Q: What does HSE06 on r2SCAN geometries give for an O atom (bonded to 1 In and 1 Ga; 3.13 Å from the defect) at an O vacancy with one H 3.4 Å away (charge +1; as H on metal; the missing O was bonded to 1 In and 3 Ga; the metals nearest to the vacant site are Ga at 1.8 Å, Ga at 2.0 Å, Ga at 2.2 Å, In at 2.7 Å and Ga at 3.3 Å) in amorphous In-Ga mixed oxide with a molar In-to-Ga ratio of 1:2 (remark: such values missed their lab check; a learned potential made the glass)?
A: The ¹⁷O QCC (C_Q) is -6.87 MHz.